DFT-r2SCAN predicts that Mn2Co3Ge (P-3m1) has an E_form of -0.23 eV/atom.